Calculated properties

[DFT (LDA)] SnInCu2Au2(100) (I4mm), 8.0 Å film (remark: doubtful: it includes the strain energy of another functional's geometry): surface energy = 1.1 J/m2
[DFT-PBEsol] TiTaMo2 (Imm2), (010) surface, 4.4 Å film: mean distance to the nearest neighbour = 2.567 Å, distance between the film's outermost nuclei = 2.214 Å, shortest distance between two atoms = 2.559 Å
[DFT-PBE] bcc gold(111), 9.4 Å film: density of states within about 0.2 eV of the Fermi level = 0.342 states/eV per atom
[PET-OMAD-S (machine-learned potential)] Pb4TlCs3Br12 (Pm): elastic Debye temperature = 109.7 K